Computed values

[r2SCAN+rVV10] (0 1 0) Sc2PdCuAl4 surface [Amm2, No. 38], 10.3 Å thick: work function φ = 4.35 eV
[r2SCAN+D3(BJ)] ScVO4 (scandium orthovanadate) [P2/c, No. 13], Va_V[0], 48 atoms per supercell, pure elements as reference: defect formation enthalpy ΔH_f = 15.84 eV
[WC] MgHgS2 [R-3m], Sb substituting for S, 1 in 14: total magnetic moment per cell = 1 Bohr magnetons, largest atomic spin magnetic moment = 0.552 Bohr magnetons
[PBEsol] Cs2NaTiF6 [Fm-3m], neutral Ti interstitial, 30-atom cell (remark: doubtful): N(E) within ~0.4 eV of E_F = 0.340 states/eV per atom, total magnetic moment per cell = 3.284 Bohr magnetons
[r2SCAN] BaRuRhP2 [I-4m2, No. 119], B_i[0], 25 atoms per supercell, pure elements as reference: defect formation enthalpy ΔH_f = 1.12 eV
[PET-MAD-S 1.6 (machine-learned potential)] TiTaAl4 [Cmcm, No. 63], Sc_Ti, 1-in-6 replacement: substitution energy E_sub = 0.08 eV
[HISS] Sc3Cu2Ga9 [C2/m]: N(E) within ~0.4 eV of E_F = 0.270 states/eV per atom
[r2SCAN+D3(BJ)-ATM] Rb2CdZn2O4 [C2/m, No. 12], O_i[0], 36 atoms per supercell, pure elements as reference: defect formation enthalpy ΔH_f = 0.65 eV